Q: What does rev-vdW-DF2//r²SCAN+rVV10 give for SiMe3(NEt2) adsorbed on Si(100)-(2×1), with one H on each dimer atom (coverage 0.85 per nm², intact) (remark: not checked against measurements)?
A: The adsorption energy (negative if bound) is -0.56 eV.

Q: What does ωB97M-V//ωB97X-D3(BJ) give for gaseous TiI2 (name: titanium diiodide) (remark: not checked against measurements)?
A: The AIE is 8.05 eV.

Task: estimate the r2SCAN meta-GGA result for an O atom (bonded to 2 Ga and 1 Zn; 3.80 Å from the defect) at an O vacancy (charge +2; the missing O was bonded to 2 In, 1 Ga and 1 Zn; nearest metals Ga at 2.1 Å, In at 2.2 Å, In at 2.7 Å, Zn at 2.9 Å and Ga at 3.1 Å) in amorphous InGaZnO4 of low density (4.75 g/cm³) (remark: such values missed their lab check; a learned potential made the glass; includes a lasting rearrangement of the glass).
Answer: C_Q(¹⁷O) 5.41 MHz and electric field gradient asymmetry parameter 0.87

Q: What does DD-PBE0 on r²SCAN+rVV10 geometries give for anatase TiO$_{2}$ co-doped with 1 La and 1 V on Ti sites per 8 formula units (lowest arrangement found, stress-free, space group Cm) (remark: not checked against measurements; functionals give different space groups)?
A: The computed E$_{g}$ is 3.48 eV.